Calculated properties

the surface reaction Rh(C₂H₅)Cl₂(ads) + H(ads) → RhCl₂(ads) + C₂H₆(ads) on Rh(111) was studied in harmonic transition-state theory on RPBE//rev-vdW-DF2, where its lg(k_f/s⁻¹) at 200 °C, site-normalised, unit coverages equals 6.1, its lg(k_f/s⁻¹) at 300 °C, site-normalised, unit coverages equals 7.4, its lg(k_f/s⁻¹) at 400 °C, site-normalised, unit coverages equals 8.3 and its 300 °C reverse rate constant per site at unit coverages, log10(k/s⁻¹) equals 3.7.

N trapped at a vacancy of Al in RhAl (rhodium aluminide) (space group Pm3̄m, No. 221) (N next to 4 Al and 1 Rh, one Rh atom moved from its own site to a site of Al) was studied in PBEsol on rescaled r2SCAN geometries (remark: not checked against measurements), where its interstitial N–vacancy binding energy without zero-point correction (positive = attractive) equals 0.28 eV and its N–vacancy binding energy (relative to interstitial N, positive for attraction, with r2SCAN ZPE correction) equals 0.28 eV.

Within r2SCAN ΔSCF, Ru on Si's site in 4H-SiC (space group P63mc) (4H polytype, charge 0, on the Si site with 4 C at 1.89 to 1.90 Å, atom: C with 3 Si at 1.88 Å and 1 Ru at 1.98 Å, 2.0 Å from the defect) (remark: such values missed their lab check) is found to have a C 1s BE shift referenced to the same crystallographic site in the pristine host of 0.03 eV, a ΔE_B(C 1s) relative to the perfect-crystal C site average of 0.06 eV, a C 1s initial-state CLS vs. the equivalent site in defect-free bulk of 0.34 eV and a final-state contribution to the C 1s core-level shift relative to the same site in the perfect crystal of -0.31 eV.

Within PBE0-D3(BJ)//ωB97X-D3(BJ), the gas-phase dissociation Zn(NHtBu) → Zn + NHtBu (remark: not checked against measurements) is found to have a BDE at 0 K of 0.77 eV.

bond scission in a free Pt(C₂H₄)(CO)₃ molecule to form Pt(C₂H₄)(CO)₂ and CO was studied in ωB97M-V//ωB97X-D3(BJ) (remark: not checked against measurements), where its BDE at 0 K equals 0.13 eV.

the Al-terminated (111) surface of CsCl-type NiAl with one F adatom per supercell (128 Å² surface cell) was studied in LAK + Boltzmann transport (remark: the same calculation in r2SCAN missed its lab check on pure metals), where its non-specularity 1 − p of electron scattering (0 if specular) equals 0.748, its thickness-normalised excess resistivity Δρ·d for one surface of a thick film equals 11.87 μΩ cm nm, its effective diffuse-scattering area per defect equals -3.9 Å² and its surface-defect resistivity increase times thickness, referred to the clean surface, per 1 nm⁻² of defects equals -0.62 μΩ cm nm.

Tetrakis(ethylmethylamido)hafnium adsorbed on 0.25 ML O(hcp)/Ru(0001) in the (2×2) phase (1.01 nm² cell) was studied in transition-state theory on rev-vdW-DF2//r2SCAN+rVV10 (remark: not checked against measurements; crowded by its periodic images), where its Arrhenius activation energy E_a,des for desorption of the intact molecule, T = 250 °C equals 2.36 eV, its log10 of the rate coefficient for molecular desorption in s⁻¹ at 150 °C equals -4.7, its log10 of the rate coefficient for molecular desorption in s⁻¹ at 250 °C equals 0.7, its log10 of the rate coefficient for molecular desorption in s⁻¹ at 350 °C equals 4.3 and its log10 of the rate coefficient for molecular desorption in s⁻¹ at 450 °C equals 6.9.

Within transition-state theory on r2SCAN+rVV10, the reaction N-Hf(NMe2)3* + NH3 → N-Hf(NH2)(NMe2)2* + HNMe2 (co-reactant's ligand exchange; following N-H* + Hf(NMe2)4 → N-Hf(NMe2)3* + HNMe2; the grafted Hf is bonded to one NH and one NH2 of the surface) on β-Si3N4(0001) with 6.0 NH2 and 6.0 NH per nm² (1.50 nm² cell) (remark: this method missed its lab check on barriers) is found to have a log10 of the rate in s⁻¹ per unoccupied site for gas-phase reactant at 1 Torr crossing the barrier at 100 °C of 0.1, a log10 of the rate in s⁻¹ per unoccupied site for gas-phase reactant at 1 Torr crossing the barrier at 200 °C of 0.5, a log10 of the rate in s⁻¹ per unoccupied site for gas-phase reactant at 1 Torr crossing the barrier at 300 °C of 0.8, a log10 of the rate in s⁻¹ per unoccupied site for gas-phase reactant at 1 Torr crossing the barrier at 400 °C of 1.0, a log10 k_ads→TS (k in s⁻¹) at 100 °C of 2.1 and a log10 k_ads→TS (k in s⁻¹) at 200 °C of 4.4.

Within RPBE, P occupying Si sites at the (211) twin boundary of C11b WSi₂ (one solute atom per 0.85 nm²) (remark: not checked against measurements) is found to have a segregation energy at the most stable site, relative to a substitutional site in bulk WSi₂ (negative = favorable segregation) of -0.54 eV.

An O atom (neighbours In at 2.06 Å (which has 5 O), In at 2.12 Å (5 O), In at 2.20 Å (6 O); 2.49 Å from the defect) at interstitial H (charge -1; as H on metal; nearest metals Zn at 1.7 Å, In at 1.8 Å, In at 2.8 Å, Ga at 3.3 Å and Zn at 3.5 Å) in a-InGaZnO₄ (cooling rate 3 K/ps) was studied in HSE06 ΔSCF on r2SCAN geometries (remark: not checked against measurements; a learned potential made the glass; usually not the lowest form at this charge; without the cell's charged background, about 0.2 eV higher per unit of positive charge), where its O 1s binding energy relative to the average for oxygen in the defect-free film equals -0.17 eV.

Within r²SCAN, a Ga atom (bonded to 4 O; 3.37 Å from the defect) at an O vacancy holding one H (charge -1; as H on metal; the missing O was bonded to 1 In and 2 Ga; nearest metals Ga at 2.0 Å, In at 2.1 Å, Ga at 2.2 Å, Ga at 2.6 Å and Ga at 3.4 Å) in non-crystalline In–Ga–Zn oxide with [In]:[Ga]:[Zn] = 2:3:1 (remark: not checked against measurements; a learned potential made the glass; it may ionize in a larger cell; metals trap two of the electrons, and in HSE06 such forms are almost never as stable as charge +1; without the cell's charged background, about 0.2 eV higher per unit of positive charge; with the core hole its sign may differ) is found to have a Ga 1s binding energy shift without final-state effects, relative to the Ga average in the defect-free film of -0.23 eV and an initial-state Ga 1s core-level binding energy shift relative to the same atom in the defect-free structure of 0.01 eV.

4H-SiC (P63mc) with a substitutional Ga concentration of 1.3×10²¹/cm³ (2.78% of Si lattice sites) (periodic array of neutral dopants, site beside 4 C (hexagonal), at the undoped r2SCAN lattice, site symmetry 3m, no spin-orbit coupling) was studied in HSE06 on r2SCAN geometries (remark: this method missed its lab check; another form is close in energy, and other methods may prefer it), where its theoretical ΔE_g on doping (host-like band edges) equals -0.145 eV.

the hydrogen interstitial (H_i) in the vicinity of the SiO₂–4H-SiC(11̄00) interface (2.3 Å into the amorphous SiO2 from interface 1, bonded to 1 O at charge +1, bonded to 1 O at charge -1) was studied in TASK (remark: one site in one model; shallow levels aren't counted; probably a metastable form; the H stays a proton, with its electrons on the stack's own atoms; its depth differs with its charge), where its favoured charge state with the Fermi energy at the 4H-SiC VBM equals 1 e and its stable charge state at the CBM of 4H-SiC equals -1 e.

Within rev-vdW-DF2, adsorbed C₆H₆ on Mo(110) with preadsorbed O at 11.4 atoms/nm² (1.75 nm² cell) (remark: the layer has a lower arrangement that the search missed) is found to have a shortest C–Mo bond length between adsorbate and surface of 2.29 Å and a longest C-C bond length in the adsorbate of 1.47 Å.

H at an interstitial site in rock-salt magnesium oxide (charge 0, spin 1/2, about Td symmetry, nucleus: Mg with 6 O at 2.06 to 2.11 Å, 3.51 Å from the atom with the most spin, mean of 12 alike) was studied in HSE06 (remark: this charge is never the stable one), where its magnesium-25 quadrupole coupling constant eQV_zz/h equals -2.33 MHz, its η equals 0.02 and its spin-up minus spin-down electron count in the atom's Voronoi cell equals 0.002 electrons.

An O atom (of a hydroxyl; neighbours In at 2.20 Å (which has 5 O), In at 2.21 Å (6 O), In at 2.38 Å (6 O); H at 1.009 Å; 1.01 Å from the defect) at interstitial H (charge +1; as a hydroxyl; nearest metals In at 2.6 Å, In at 2.6 Å, In at 2.8 Å, In at 2.9 Å and In at 3.1 Å) in non-crystalline In–Ga–Zn oxide with [In]:[Ga]:[Zn] = 3:1:1 (1 eV broadening, energy scale calibrated to ZnO's measured peak) was studied in r2SCAN with half a core hole (remark: not checked against measurements; a learned potential made the glass), where its O K-edge XAS peak cross-section (1st of 2 peaks) equals 0.83 Mb and its O K-edge XAS intensity at the top of peak 2 of 2 (as a cross section) equals 1.56 Mb.